Q: What does DFT-r2SCAN give for the (100) Hf₂Ni₂Ga surface in P4/mbm (film thickness 10.3 Å)?
A: The surface formation energy is 2.29 J m⁻².

Q: What does OFR2 give for the (110) Ta₃Ni₂ surface in I4/mmm (film thickness 8.9 Å) (remark: doubtful: it includes the strain energy of another functional's geometry)?
A: The surface formation energy is 2.58 J m⁻².

Q: What does DFT-HSE06 give for the (11-20) surface of HfNbInC in P-3m1 (8.1 Å film) (remark: doubtful: it includes the strain energy of another functional's geometry)?
A: The surface formation energy is 2.38 J m⁻².

Task: estimate the DFT-HSE06 result for the (100) surface of orthorhombic BeSiN2 in Pna21 (5.0 Å film).
Answer: surface formation energy 2.19 J m⁻²